RPBE//PBE0-D3(BJ) gives the gas-phase reaction Al(acac)Cl2 → Al(acac)Cl + Cl (acac: acetylacetonate) (remark: not checked against measurements) a reaction enthalpy at 298 K of 486.5 kJ/mol.

ωB97M(2)//PBE0-D3(BJ) gives the gas-phase reaction HfCl3(OiPr) → HfHCl3 + Me2CO (remark: not checked against measurements) a reaction enthalpy at 298 K of 260.5 kJ/mol.

RPBE//PBE0-D3(BJ) predicts that the gas-phase reaction Si(CH3)3(OC(CF3)(CHC(CF3)(O))) → Si(CH2)(CH3)(OC(CF3)(CHC(CF3)(O))) + CH4 (remark: not checked against measurements) has a reaction enthalpy at 298 K of 95.5 kJ/mol.

ωB97M-V//PBE0-D3(BJ) gives the gas-phase reaction Al(iPr-amd)I2 → Al(CH3)I2 + CH3CH(CH3)NCNCH(CH3)CH3 (iPr-amd: N,N'-diisopropylacetamidinate) (remark: not checked against measurements) a reaction enthalpy at 298 K of 289.2 kJ/mol.

rev-vdW-DF2//PBE0-D3(BJ) gives the gas-phase reaction WOI2 → WI2 + O (remark: not checked against measurements) a reaction enthalpy at 298 K of 794.3 kJ/mol.

ωB97M-V//ωB97X-D3(BJ) predicts that the gas-phase reaction Al(CH3)3 + Si(OCH3)(OSiH3)3 → Al(OSi(OSiH3)3)(CH3)2 + C2H6 (second reactant: a molecular model of a methoxy group; surface modeled: silica) (remark: not checked against measurements; the new group bends back onto the metal, which a surface may not allow) has a reaction enthalpy at 298 K of -220.8 kJ/mol, a Gibbs energy of reaction at 100 °C and 1 bar of -198.0 kJ/mol, a Gibbs energy of reaction at 200 °C and 1 bar of -193.2 kJ/mol, a Gibbs energy of reaction at 300 °C and 1 bar of -188.5 kJ/mol and a Gibbs energy of reaction at 400 °C and 1 bar of -183.9 kJ/mol.

ωB97M(2)//PBE0-D3(BJ) predicts that the gas-phase reaction Ge(Me-amd)2 + H2O → Ge(OH)(Me-amd) + HMe-amd (Me-amd: N,N'-dimethylacetamidinato) (remark: not checked against measurements) has a reaction enthalpy at 298 K of -14.2 kJ/mol.

r²SCAN-D4//PBE0-D3(BJ) gives the gas-phase reaction Zr(MeCp)Et3 → Zr(MeCp)HEt2 + C2H4 (remark: not checked against measurements) a reaction enthalpy at 298 K of 103.9 kJ/mol.

CCSD(T)//PBE0-D3(BJ) gives the gas-phase reaction Ir(EtCp)(CO)2 → Ir(EtCp)(CO) + CO (remark: not checked against measurements; a ground state's spin is unsure) a reaction enthalpy at 298 K of 282.9 kJ/mol.

PBE0-D3(BJ) predicts that the gas-phase reaction BH2I → BH + HI (remark: not checked against measurements) has a reaction enthalpy at 298 K of 436.7 kJ/mol and a reaction entropy at 298 K and 1 bar of 124 J/(mol K).

CCSD(T)//PBE0-D3(BJ) gives the gas-phase reaction Hf(tBu)(OMe)3 → HfH(OMe)3 + Me2C=CH2 (remark: not checked against measurements) a reaction enthalpy at 298 K of 91.1 kJ/mol.

ωB97M(2)//PBE0-D3(BJ) predicts that the gas-phase reaction BMe2(NHiPr) → BHMe2 + HN=CMe2 (remark: not checked against measurements) has a reaction enthalpy at 298 K of 217.8 kJ/mol.

ωB97M-V//PBE0-D3(BJ) gives the gas-phase reaction AlHMe2 + HF → AlMe2F + H2 a reaction enthalpy at 298 K of -182.3 kJ/mol, a Gibbs energy of reaction at 298 K and 1 bar of -178 kJ/mol, a Gibbs energy of reaction at 500 K and 1 bar of -176 kJ/mol and a Gibbs energy of reaction at 700 K and 1 bar of -174 kJ/mol.

PBE0-D3(BJ)//ωB97X-D3(BJ) predicts that the gas-phase reaction Hf(CH3)2Cp2 + Si(NH2)4 → Hf(NHSi(NH2)3)(CH3)2Cp + CpH (second reactant: a molecular model of an amino group; surface modeled: silicon nitride) (remark: not checked against measurements; the new group bends back onto the metal, which a surface may not allow) has a reaction enthalpy at 298 K of 41.0 kJ/mol.

rev-vdW-DF2//PBE0-D3(BJ) predicts that the gas-phase reaction CH3NCNCH3 → CH3NC + CH3N (remark: not checked against measurements) has a reaction enthalpy at 298 K of 357.2 kJ/mol.

optB88-vdW//PBE0-D3(BJ) predicts that the gas-phase reaction SiI3OCH(CH3)2 → SiI2OCH(CH3)2 + I (remark: not checked against measurements) has a reaction enthalpy at 298 K of 268.6 kJ/mol.

PW6B95-D3(BJ)//ωB97X-D3(BJ) gives the gas-phase silylation reaction RuOF₄ + Si₂H₆ → RuO(SiH₃)F₃ + SiH₃F (remark: not checked against measurements; a species has a lower, rearranged form) a reaction enthalpy at 298 K of -232.7 kJ/mol.

ωB97M(2)//PBE0-D3(BJ) gives the gas-phase reaction Ti(iBu)(OMe)3 → TiH(OMe)3 + Me2C=CH2 (remark: not checked against measurements) a reaction enthalpy at 298 K of 106.4 kJ/mol.

PBE0-D3(BJ)//ωB97X-D3(BJ) predicts that the gas-phase oxidative addition CuCl + N2H4 → Cu(NH2)2Cl (remark: the same calculation in ωB97M-V missed its lab check on transition metals' reaction enthalpies; spin-contaminated) has a reaction enthalpy at 298 K of -27.6 kJ/mol.

CCSD(T)//ωB97X-D3(BJ) gives the protolysis reaction WF₆(g) + HN(CH₃)₂(g) → W(N(CH₃)₂)F₅(g) + HF(g) (remark: the same calculation in ωB97M-V missed its lab check on transition metals' reaction enthalpies) a reaction enthalpy at 298 K of -1.5 kJ/mol.

PBE0-D3(BJ)//ωB97X-D3(BJ) predicts that the gas-phase reaction HfCp2Cl2 + SiH(OSiH3)3 → HfHCp2Cl + SiCl(OSiH3)3 (second reactant: a molecular model of a hydride; surface modeled: silica) (remark: not checked against measurements) has a reaction enthalpy at 298 K of 64.3 kJ/mol.

PBE0-D3(BJ)//ωB97X-D3(BJ) (ωB97X-V for some structures) predicts that the gas-phase oxidative addition MoCp(CO)(NO) + H2O → MoHCp(OH)(CO)(NO) (remark: the same calculation in ωB97M-V missed its lab check on transition metals' reaction enthalpies) has a reaction enthalpy at 298 K of -69.1 kJ/mol.

r²SCAN-D4//ωB97X-D3(BJ) predicts that the gas-phase reaction HfCpCl3 + B(OH)(OSiH3)2 → Hf(OB(OSiH3)2)CpCl2 + HCl (second reactant: a molecular model of boron's hydroxyl; surface modeled: silica) (remark: not checked against measurements) has a reaction enthalpy at 298 K of 12.6 kJ/mol.

r²SCAN-D4//ωB97X-D3(BJ) gives the gas-phase silylation Ni(CH2CHCH2)Cp + Si2H6 → Ni(SiH3)Cp + SiH3CH2CHCH2 (remark: not checked against measurements) a reaction enthalpy at 298 K of 104.4 kJ/mol.